DFT results

At the r²SCAN+rVV10 level, a freestanding (101)-oriented tetragonal Hf0.5Zr0.5O2 (P42/nmc) thin film with a thickness of 5 cation layers (4 peroxo-type O adatom(s) per 45 Å² surface cell on each side, layer-by-layer Hf/Zr ordering, indices of the 3.6 × 3.6 × 5.2 Å bulk cell) (remark: not checked against measurements; it may have no barrier to the lower form; only metastable) shows a mean bond length of peroxide O bound to 3 cations (at the face with the lower vacuum level) of 2.18 Å and a mean Bader charge of peroxide O bound to 3 cations (at the face with the lower vacuum level) of -0.79 e.